Computed values

rutile WO2 (001) in P42/mnm, #136, 9.3 Å slab / DFT (PBE) / calculated bandgap energy: 0.00 eV
Ag1 Li1 S1 in I4/mmm, #139 / DFT (PBEsol) / calculated bandgap energy: 1.87 eV
HfTiO4 in P2/c / r2SCAN meta-GGA / calculated bandgap energy: 3.35 eV [expt.: HfTiO4 (orthorhombic, Pbcn): optical gap = 3.42 eV (nanostructure, nanocrystalline sputtered film, allowed indirect transition, optical transmission)]
Al1 Ga1 In1 O6 Sc1 in R3, #146 / DFT (PBEsol) / calculated bandgap energy: 3.20 eV
PbZnS2 in R3m / DFT (PBEsol) / calculated bandgap energy: 0.82 eV
Fe1 Sb2, (010)-oriented film, approx. thickness 13 Å, As instead of the outermost Sb / DFT-LDA / calculated bandgap energy: 0.00 eV
zinc blende ZnSe (110), 6.0 Å slab / r2SCAN meta-GGA / calculated bandgap energy: 2.45 eV [expt.: bulk ZnSe (F-43m): band gap = 2.8 eV (0 K)]
face-centered cubic Au / PBE+D3 / calculated bandgap energy: 0.00 eV [expt.: band gap = 0 eV (a metal, no gap)]
Ga2 O3, (100)-oriented film, approx. thickness 12 Å, In instead of the outermost Ga / HSE06@PBE / calculated bandgap energy: 3.87 eV
CdI2-type MgI2, two-dimensional structure, 3 ML / HSE06@PBE / calculated bandgap energy: 4.56 eV
monoclinic NaOH (010) in P21/m, #11, 5.1 Å slab / DFT (PBE) / calculated bandgap energy: 2.42 eV
Mg1 Pb1 in C2/m, #12 / DFT (PBEsol) / calculated bandgap energy: 0.00 eV
B2 Fe3 Ni1 in Fmm2, #42 / DFT (PBEsol) / calculated bandgap energy: 0.00 eV
Ge2 S5 Sb2 in P-3m1, #164, two-dimensional structure, layer count 1 / GLLB-SC / calculated bandgap energy: 1.17 eV
antifluorite Li2Se (111), 13.7 Å slab / DFT (PBE) / calculated bandgap energy: 3.23 eV
Ge1 Pt2 Si1 in Pmn21, #31 / DFT (PBE) / calculated bandgap energy: 0.00 eV